DFT results

compound	symmetry	system	method	remark	typical dNN(S–S) [Å]	typical nearest-neighbor distance from S to Al [Å]	typical nearest-neighbor distance from S to Ni [Å]	typical dNN(Al–Al) [Å]	typical nearest-neighbor distance from Al to Ni [Å]	typical dNN(Ni–Ni) [Å]
NiAl	Pm-3m	randomly placed S atoms on Al sites, 6.1 per 100 lattice sites, or 12% of the Al sites	GGA-PBEsol	many defects may have changed form on relaxing; not fully relaxed	3.40	2.61	2.21	2.81	2.44	2.79